First-principles data

HfSe2, sheet, on the lattice of TiSe2 by HSEsol (remark: doubtful: this k-mesh is coarse for a metal) -> EA 5.06 eV
Zn2PBr, 2D form by WC (remark: doubtful) -> EA 3.86 eV
PbO, sheet by HSE03 -> EA 1.87 eV
Ba3ICl5, 2D form by HSE06@PBE (remark: doubtful) -> EA 1.90 eV